Calculated properties

orthorhombic Mo1 W2 (010) (Fmmm), 9.0 Å film / PBE / mean nearest-neighbour (NN) spacing 2.690 Å / height difference between the highest and lowest nuclei in the film 6.611 Å / shortest interatomic contact 2.681 Å
Fe3Sn (Fm-3m), (110) surface, 6.3 Å film / PBEsol / mean nearest-neighbour (NN) spacing 2.528 Å / height difference between the highest and lowest nuclei in the film 4.768 Å / shortest interatomic contact 2.480 Å
tetragonal Ag1 Mg2 (001) (I4/mmm), 20.2 Å film / PBEsol / mean nearest-neighbour (NN) spacing 2.817 Å / height difference between the highest and lowest nuclei in the film 18.68 Å / shortest interatomic contact 2.795 Å
anatase-type ZrO2 (110) (I4_1/amd), 5.7 Å film / PBE / mean nearest-neighbour (NN) spacing 1.973 Å / height difference between the highest and lowest nuclei in the film 4.631 Å / shortest interatomic contact 1.950 Å
monoclinic Mo1 S6 W2 (Cm), free-standing 2D crystal, 1 layer / rVV10 / mean nearest-neighbour (NN) spacing 2.435 Å / z_max − z_min of the atomic positions 3.166 Å / unit cell dimension a 3.214 Å / unit-cell parameter b 16.69 Å
SnC (P3m1), (11-20) surface, 3.6 Å film / PBE / mean nearest-neighbour (NN) spacing 1.855 Å / height difference between the highest and lowest nuclei in the film 2.671 Å / shortest interatomic contact 1.270 Å
A7 Sb (0001), 18.4 Å film / r2SCAN / mean nearest-neighbour (NN) spacing 2.929 Å / height difference between the highest and lowest nuclei in the film 16.97 Å / shortest interatomic contact 2.926 Å
tetragonal Al4 Sr1 (100) (I4/mmm), 4.4 Å film / PBEsol / mean nearest-neighbour (NN) spacing 2.815 Å / height difference between the highest and lowest nuclei in the film 2.446 Å / shortest interatomic contact 2.644 Å